Computed values

crystal, space group, case, functional, remark, result
O vacancy holding two H in amorphous InGaZnO4 (cooled at 270 K/ps), -, -, r²SCAN, a learned potential made the glass; not checked against measurements, "standard deviation over sites of the lowest single-hop barrier (charge 0, H moves among the metals) 0.67 eV; standard deviation over sites of the lowest single-hop barrier (charge 0, from two H on metals to one H on metal and a hydroxyl) 0.32 eV"
alpha-quartz silica, No. 154, "oxygen divacancy (VO–VO), charge state +2", r²SCAN, such values missed their lab check; an unsure alignment, initial-state O 1s binding-energy shift from the perfect crystal (one atom 5.0 Å from the defect's centre) 1.62 eV; initial-state O 1s binding-energy shift from the perfect crystal (one atom 5.1 Å from the defect's centre) 1.65 eV; initial-state O 1s binding-energy shift from the perfect crystal (one atom 5.3 Å from the defect's centre) 1.64 eV; initial-state O 1s binding-energy shift from the perfect crystal (one atom 5.8 Å from the defect's centre) 1.78 eV
(100) silicon with a 2×1 dimer reconstruction and every dimer atom singly Br-terminated, -, "etch step (*Si)2(*SiBr)SiBr + H2O(g) → (*Si)2SiBr(OH) + *SiHBr (H2O breaking the Si-Si dimer bond), 1.18 nm² supercell", rev-vdW-DF2//r2SCAN+rVV10, r2SCAN+rVV10 missed its lab check on barriers, activation barrier (from the adsorbed state) 1.65 eV; transition-state energy (relative to the separated reactants) 1.49 eV; reverse barrier 1.29 eV
elementary step *Mo(CH3C(CH2)(CH3)N)((CH3)3CN) → *Mo((CH3)3CN) + *CH3C(CH2)(CH3)N over Mo(321), -, -, r2SCAN+rVV10//rev-vdW-DF2, the same calculation in rev-vdW-DF2 missed its lab check, activation barrier from the adsorbed reactant 1.52 eV
gas-phase ion-pair formation e⁻ + TMDSO → CH3SiHOSiH(CH3)2⁺ (rearranged) + CH3⁻ + e⁻, -, "parent molecule: 1,1,3,3-tetramethyldisiloxane", CCSD(T)//ωB97X-D3(BJ), not checked against measurements, thermochemical threshold energy at 0 K 10.13 eV
amorphous HfO2 with 6.7×10¹⁴ OH/cm², -, "reaction OH* + AcOH → OAc* + H2O (AcOH = acetic acid), 1.19 nm² surface unit cell", HSE06-D3(BJ)//r2SCAN+rVV10, not checked against measurements; one patch of a glass that a learned potential made, reaction energy (from the separated reactants to the adsorbed products) -1.14 eV; reaction energy (from the separated reactants to the separated products) -0.63 eV; desorption energy of the gaseous product 0.51 eV
bare Cu(111), -, "tetrakis(dimethylamido)hafnium adsorbed on a full inhibitor layer of HCOOH (bound by HCOOH → CHO2* + ½ H2; 6.7 per nm²), 1.48 nm² cell", optB88-vdW//r2SCAN+rVV10, not checked against measurements, molecular adsorption energy (negative if bound) -1.15 eV
an extra Na atom in fluorosilicate glass (SiOF) with 7% F, -, "charge +1, mean over cells' lowest sites", r²SCAN, this method missed its lab check; the glass is a bond-switching model, distance from Na to its nearest atom 2.24 Å
amorphous ternary oxide containing indium and zinc in a mole ratio of 5 to 1, -, "O atom (bonded to 3 In at 2.02 to 2.18 Å), defect-free quenched configuration #1", r2SCAN with semicore states, such values missed their lab check; a learned potential made the glass, quadrupole coupling C_Q of ¹⁷O 4.68 MHz
amorphous Si3N4 with 4.3 NH2 and 4.3 NH per nm², -, "etch step (*N)2SiF2 + HF(g) + H2O(g) → (*N)SiF3 + *NH + H2O(g) (HF breaking the Si-N back bond, with H2O as the proton's relay; once the site has reacted with 1 HF), at the Si that starts bonded to F at 1.59, F at 1.61, N at 1.73 and N at 1.75 Å, whose 1.73 Å bond breaks, 1.16 nm² cell", HSE06-D3(BJ)//r2SCAN+rVV10 with a CCSD(T) cluster correction, "r2SCAN+rVV10 missed its lab check on barriers; its edge-sharing tetrahedra may be unusually reactive; one patch of a glass that a learned potential made; one site of one small amorphous model; the surface is metastable, as it has a lower form", activation barrier (from the adsorbed state) 1.48 eV; transition-state energy (relative to the separated reactants) 0.52 eV; reverse barrier (from the adsorbed products) 1.16 eV
elementary step CH3C(CH3)OH* + * → CH3C(CH2)OH* + H* on Rh(111), -, -, harmonic transition-state theory on r2SCAN+rVV10//rev-vdW-DF2, the same calculation in rev-vdW-DF2 missed its lab check on barriers; the slab's lower magnetic state isn't used, "log10 of the forward rate constant in s⁻¹ (200 °C) 8.6; log10 of the forward rate constant in s⁻¹ (300 °C) 9.4; log10 of the forward rate constant in s⁻¹ (400 °C) 9.9; log10 of the backward rate constant in s⁻¹ (300 °C, per site at unit coverages) 6.0"
HPO4²⁻ binding to [Co(H2O)6]³⁺ in water to give [Co(HPO4)(H2O)5]⁺ with release of H2O, -, "ligand, in any protonation state: phosphate", r2SCAN-D4/SMD//B3LYP-D4 with no outer waters, the same calculation in ωB97M-V/SMD missed its lab check; the method's mean absolute error on like measurements is 8.8 log units, log10 of the binding constant at 25 °C 29.0
the reaction TiCp2* + H* → Ti(Cp)* + CpH* on Al-terminated Al3Ti(110), -, -, harmonic transition-state theory on RPBE//rev-vdW-DF2, "a bond is so stretched that an adsorbate may be little more than its pieces; a lower path, on which other bonds change too, may exist; the barrier may be far too high, as the path may not begin at the reactant's lowest pose; the path may not begin at the reactant's pose; DFT didn't follow the whole path", "log10 of the forward rate constant in s⁻¹ (200 °C, per site at unit coverages) 5.1; log10 of the forward rate constant in s⁻¹ (300 °C, per site at unit coverages) 6.4; log10 of the forward rate constant in s⁻¹ (400 °C, per site at unit coverages) 7.3"
gaseous Cu(OAc)2, -, name: bis(acetato)copper, B2GP-PLYP-D3(BJ)//ωB97X-D3(BJ), not checked against measurements; the double hybrid and the other functionals disagree, adiabatic electron affinity (the anion is rearranged) 3.15 eV; anion vertical detachment energy (the anion is rearranged) 4.67 eV
"SiN:H (amorphous, H content 20 at.%, model Si44N62H26)", -, "reaction Si-H + NH3 → Si-NH2 + H2 of one molecule with one Si-H bond, at one 1.48 Å bond picked for a low transition state, with the attacked Si bonded to H at 1.48, N at 1.78, N at 1.81 and N at 1.82 Å, and the leaving H to 1 Si, before the molecule comes", r2SCAN+rVV10, the glass is a bond-switching model, Bader charge of the attacked Si 2.96 e; Bader charge of the leaving H -0.66 e
bare Ru(0001), -, "reaction Ru(tmm)(CO)3 → C7H5O3Ru* + H* (by C-H scission; Ru(tmm)(CO)3 = tricarbonyl(trimethylenemethane)ruthenium) at a full inhibitor layer of methanethiol (bound by MeSH → CH3S* + ½ H2; 6.3 per nm²), less one molecule per cell,, 1.57 nm² cell", optB88-vdW//r2SCAN+rVV10, "not checked against measurements; other bonds change too; the inhibitors move aside, over an unknown barrier", reaction energy (from the separated reactants to the adsorbed products) -0.20 eV
amorphous ternary oxide containing indium and gallium in a mole ratio of 1 to 2, -, "O atom (bonded to 2 In and 1 Ga; 2.68 Å from the defect) at an O vacancy (charge 0; the missing O was bonded to 1 In and 2 Ga; nearest metals Ga at 1.6 Å, Ga at 1.7 Å, In at 2.2 Å, In at 3.3 Å and Ga at 3.5 Å)", r²SCAN, not checked against measurements; a learned potential made the glass; with the core hole its sign may differ, initial-state O 1s binding-energy shift (relative to its element's mean in the defect-free film) -0.69 eV; initial-state O 1s binding-energy shift (relative to the same atom without the defect) -0.09 eV
Al(N(CH3)3) adspecies on the (110) surface of Al/Rh-terminated RhAl, -, -, rev-vdW-DF2, -, net Bader charge on the adsorbate 1.48 e; work function change on adsorption (one adsorbate per 1.01 nm²) -2.27 eV; highest harmonic wavenumber of the adsorbate 3038 cm-1
α-AlF3, R-3c, interstitial C, HSE, a lower state may be missing; a further charge may be stable; this method missed its lab check, lowest stable charge -2 e
polar orthorhombic (Pca21) Hf0.5Zr0.5O2 with Sr on 3.12% of the cation sites and compensating vacancies on 1.56% of the O sites, -, "Zr16Hf15SrO63 SQS (one configuration), (111) film, in-plane strain 0% biaxial, single domain, long axis labelled 1, polarization axis labelled 3 with its sense taken from the fluorite parent", r²SCAN, not checked against measurements, elastic constant C44 87 GPa; elastic constant C55 80 GPa; elastic constant C66 115 GPa
amorphous In-Ga oxide (In:Ga = 1:5), -, "O atom (bonded to 1 In and 2 Ga at 1.88 to 2.13 Å) (the higher in coupling of 2 such), defect-free, quenched sample 2", HSE06 on r2SCAN geometries, such values missed their lab check; a learned potential made the glass, quadrupole coupling C_Q of ¹⁷O 6.57 MHz
otherwise H-covered Si(001)-2×1 with rebonded SB steps, -, "reaction GeH4(g) → GeH3* + H* (dissociative adsorption) at two neighbouring rebonded atoms at a step's foot (bare Ge and bare Ge), 4.73 nm² cell", transition-state theory on HSE06-D3(BJ)//r2SCAN+rVV10, r2SCAN+rVV10 missed its lab check on barriers, "log10 of the rate constant of crossing the barrier in s⁻¹ (from the adsorbed state, 800 °C) 11.2; log10 of the rate constant of crossing the barrier in s⁻¹ (from the adsorbed state, 1000 °C) 11.3"
anatase-phase TiO2 in which germanium replaces 7 of the titanium atoms in 8 formula units, -, "space group P-42m, single quasi-random configuration, relaxed stress-free cell, referred to ideal anatase axes with a ≤ b", DFT-LDA, not checked against measurements, lattice constant a 3.686 Å; lattice constant b 3.686 Å; lattice constant c 9.149 Å; volume per formula unit 31.08 Å³
parallel two-layer stack of PtSe2 on HfSe2 during interlayer slip from the AbC AbC state to the AbC BcA state, -, "site letters run upward, cations lowercase and anions uppercase, layers constrained to equal in-plane lattice constants", rev-vdW-DF2, not checked against measurements; sensitive to the choice of valence shells, interlayer binding energy (in AbC AbC stacking) 20.81 meV/Å²; sliding barrier (out of AbC AbC stacking) 37.09 meV per unit cell; sliding barrier per area (out of AbC AbC stacking) 3.090 meV/Å²; sliding barrier (out of AbC BcA stacking) 6.38 meV per unit cell; peak interlayer shear stress (out of AbC AbC stacking) 627 MPa
wurtzite Al0.75Sc0.25N with Be on 6.25% of the cation sites and compensating vacancies on 2.08% of the N sites, -, "fully relaxed, single Al33Sc12Be3N47 SQS", r2SCAN+rVV10, -, effective coordination number of Al 3.9; mean bond length of Al 1.895 Å; effective coordination number of Sc 4.0; mean bond length of Sc 2.074 Å; effective coordination number of Be 3.0; mean bond length of Be 1.726 Å
extra H atom at an interstitial site near the amorphous Al2O3/amorphous SiO2 interface, -, "depth of 0.3 Å in amorphous SiO2 from interface 2, 1 O neighbor(s) in charge state +1, 1 Al neighbor(s) in charge state -1", HISS, "one site in one model; a metastable level in HSE06; the H stays a proton, with its electrons on the stack's own atoms; the same calculation in HSE06 missed its lab check", transition level above valence band of amorphous Al2O3 (+1/0) 6.04 eV; transition level above valence band of amorphous Al2O3 (0/-1) 3.30 eV
bixbyite indium oxide, -, "Ga dopant on an In site (GaIn), charge +1, spin 1/2, on the In site with 6 O at a mean 2.18 Å, about C1 symmetry, nucleus: Ga with 6 O at 1.97 to 2.13 Å, part of the defect, 2.13 Å from the atom with the most spin", HSE, the isotropic part lacks core polarization, isotropic ⁶⁹Ga hyperfine coupling a -45.5 MHz; axial ⁶⁹Ga hyperfine coupling b (A∥ = a + 2b) -0.67 MHz
intermediate in the gas-phase protonolysis reaction TaCl5 + N2H4 → Ta(NH2NH)Cl4 + HCl, -, "2S + 1 = 1, sole reacting bonds: old H-N, new Ta-N", PBE0-D3(BJ)//ωB97X-D3(BJ), not checked against measurements, enthalpy at 298 K relative to the separated reactants -30.3 kJ/mol
a shorted capacitor of polar (Pca21) Hf0.5Zr0.5O2 (001) between W(110) electrodes, -, "8 cation planes thick, ordered alloy, bcc W strained to fit the film, abrupt single-domain model, polarization counted from cubic fluorite, with 1/2 O removed and 1/2 N added for each outermost cation at its top interface, polarized toward the top interface", TASK on r2SCAN+rVV10 geometries, not checked against measurements, shift of the top interface's electron barrier from the stoichiometric interface's -0.74 eV
the reaction CHOH* → HCO* + H* on Al/Ni-terminated NiAl(110), -, -, RPBE//rev-vdW-DF2, -, activation barrier from the adsorbed reactant 0.67 eV
gaseous FeBr(CO)4, -, name: bromotetracarbonyliron, ωB97M-V//ωB97X-D3(BJ), not checked against measurements, vertical ionization energy 8.15 eV
In in place of one Ir atom in the top plane of the stepped Ir(211) surface, -, -, rev-vdW-DF2, -, height of In above the clean surface's top atoms 0.45 Å; displacement of In from the lattice site 0.47 Å; distance from In to the nearest Ir 2.84 Å; Bader charge of In 0.60 e; largest displacement of a host atom 0.07 Å